Mg₃Rh₄V in No. 166, Au_Rh defect (next to 7 Mg, 6 Rh and 1 V), on 1 of 16 sublattice sites
functional: PBEsol
substitution energy: 0.07 eV

In₃Rh₂Ti₃ in No. 189, Nb_Ti defect, on 1 of 9 sublattice sites
functional: vdW-DF-cx
remark: doubtful: it includes the strain energy of another functional's geometry
substitution energy: 0.82 eV

S₂Se₆Sn₃Ti in No. 156, Sc_Ti defect, on 1 of 4 sublattice sites
functional: r2SCAN+rVV10
remark: doubtful
substitution energy: -0.89 eV

SrCu3Si2 in P63/mmc, Ge substituting for Si, 1 in 12
functional: HSE06
substitution energy: -0.12 eV

CoHfRuSc in No. 216, Rh_Co defect, on 1 of 8 sublattice sites
functional: SevenNet-l3i5 (machine-learned potential)
substitution energy: -1.20 eV

CHfN₂Nb₃ in No. 5, B_C defect, on 1 of 5 sublattice sites
functional: SevenNet-0 (machine-learned potential)
substitution energy: -0.24 eV

Mg₂Pd₃Sn₂ in No. 160, Li_Pd defect (site 2 of 3), on 1 of 12 sublattice sites
functional: PBEsol
substitution energy: 0.94 eV

BiTe₂ in No. 12, S_Te defect (site 3 of 4), on 1 of 24 sublattice sites
functional: PET-OMAD-S+D3(BJ) (machine-learned potential)
substitution energy: -0.27 eV

MgCu2SnTe4 in I-42m, Pb substituting for Sn, 1 in 4
functional: HSE06
remark: doubtful: it includes the strain energy of another functional's geometry
substitution energy: 0.53 eV

PdSiZr in No. 62, Ge_Si defect, on 1 of 8 sublattice sites
functional: mBEEF
remark: doubtful: it includes the strain energy of another functional's geometry
substitution energy: 0.10 eV

I₄LiSc in No. 12, Te_I defect (next to 1 Li and 2 Sc), on 1 of 24 sublattice sites
functional: rVV10
substitution energy: 2.03 eV

Ba2CaMg3 in P4/mmm, Hf substituting for Ca, 1 in 4
functional: r²SCAN
substitution energy: 1.44 eV

rhombohedral KNbO3 in R3m, Pb substituting for K, 1 in 7
functional: rVV10
remark: doubtful: it includes the strain energy of another functional's geometry
substitution energy: 2.19 eV

Nb3Au2 in I4/mmm, As substituting for Au, 1 in 10
functional: optB88-vdW
remark: doubtful: it includes the strain energy of another functional's geometry
substitution energy: 0.25 eV

C15 TaV₂ in No. 227, Hf_Ta defect, on 1 of 8 sublattice sites
functional: PBEsol
substitution energy: 0.50 eV

BaCoGa₄ in No. 51, Au_Co defect, on 1 of 4 sublattice sites
functional: PBEsol
substitution energy: 0.09 eV